Computed values

Formula & Symmetry & System & Functional & Remark & Result \\
\hline
IGZO (ZnInGaO4) & R3m & Pb-for-In substitution & DD-RSH-CAM & - & transition level above valence band (+1/-1) 3.76 eV; transition level below conduction band (+1/-1) 0.71 eV \\
Ag3NSeO3 & R3c & O vacancy, in equilibrium with the phases into which the crystal would decompose & r2SCAN with HSE06 band edges & further charges may be stable & formation energy with Fermi level in mid gap -0.05 eV \\
strontium calcium bismuth nitride SrCa2BiN & P4/mmm & Li-for-Ca substitution, growth conditions giving the lowest defect formation energy & r2SCAN+rVV10 with HSE06 band edges & - & formation energy with Fermi level in mid gap 0.52 eV \\
rocksalt lanthanum monophosphide & Fm-3m & O-for-P substitution, growth conditions giving the lowest defect formation energy & r2SCAN+rVV10 with HSE06 band edges & - & formation energy with Fermi level in mid gap 0.02 eV \\
diamond cubic elemental silicon & Fd-3m & substitutional B complexed with the O interstitial & hybrid DFT (HSE06) & - & binding energy (positive if they attract) (B_Si(-1) + O_i(0) → B_Si–O_i(-1)) 0.23 eV \\
Zn2GeSiN4 & I-4 & Zn diffusion via vacancies, ion charge: 2, path: the easiest & r2SCAN on a learned potential's paths & - & migration barrier 1.26 eV \\
Ti3Ni4Zn & R-3m & (0001) surface, ending in Zn over Ni & DFT (r2SCAN) & - & work function 4.44 eV \\
2H-copper scandium oxide & P63/mmc & Cu monovacancy, growth conditions giving the lowest defect formation energy & r2SCAN with HSE06 band edges & further charges may be stable & formation energy with Fermi level in mid gap 0.19 eV \\